DFT results

WNbSe₃Te [P3m1, no. 156], +2.25% biaxial strain parallel to (0001) by r2SCAN+rVV10 → N(E) within ~0.2 eV of EF 0.520 states/eV per atom
AlGaB₂P₄ [Pmm2, no. 25] by rev-vdW-DF2 (remark: doubtful) → N(E) within ~0.2 eV of EF 0.327 states/eV per atom
MnCuP [P4/nmm, no. 129], [100] axis strained uniaxially by -1.2% by GGA-PBE → atomic volume 12.4 A^3/atom
Ti₂HfPb₃O₉ [P3̄m1, no. 164], -1% biaxial strain parallel to (101̄0) by optB86b-vdW → calculated minimum vertical band gap 2.222 eV